Calculations on Al(hfac)(CH3) adsorbed on Al/Cu-terminated η2-CuAl(001) (axes b < c < a) (hfac: hexafluoroacetylacetonate) with rev-vdW-DF2 yield a d(Al_ads–Cu_surf), shortest of 2.39 Å, a minimum Al-Al bond length between adsorbate and surface of 2.90 Å, a d(O_ads–Al_surf), shortest of 1.91 Å, a d(C_ads–Al_surf), shortest of 2.17 Å, a r(Al–C) within the adsorbate of 1.95 Å and a longest Al-O bond length in the adsorbate of 1.90 Å.